Computed values

DFT (r2SCAN) gives the (01-11) surface of Ti4Al2N [P-3m1] a surface energy of 1.8 J/m2.

DFT (r2SCAN) gives the (0001) surface of Ti₃C [#194] a surface energy of 1.9 J/m2.

DFT (r2SCAN) gives the (0001) surface of AgSbTeO₆ [#163] (another cut) (remark: may be polar) a surface energy of 0.7 J/m2.

r2SCAN+rVV10 predicts that the (301) surface of Tc₂SBr₂Cl₄ [#12] has a surface energy of 0.1 J/m2.

DFT (r2SCAN) predicts that the (001) surface of La₆CoIn₂ [#139] (no spin) has a surface energy of 0.6 J/m2.

DFT (r2SCAN) predicts that the (112) surface of TiNiSi-type MnCoSi has a surface energy of 2.1 J/m2.

DFT (r2SCAN) gives the (201) surface of CrNb₅O₆ [#123] a surface energy of 1.8 J/m2.

DFT (r2SCAN) predicts that the (100) surface of Bi₃Ni₃O₁₁ [#201] has a surface energy of 0.9 J/m2.

DFT (r2SCAN) predicts that the (01-18) surface of rhombohedral LaAlO3 [R-3c] has a surface energy of 1.6 J/m2.

r2SCAN+rVV10 predicts that the (10-10) surface of V₃Tc₃MnRu [#166] has a surface energy of 3.5 J/m2.

DFT (r2SCAN) predicts that the (221) surface of germanium diiodide (GeI₂) [#227] has a surface energy of 0.1 J/m2.

DFT (r2SCAN) predicts that the (310) surface of Hg₃Cd₄Te₆I₂ [#8] has a surface energy of 0.2 J/m2.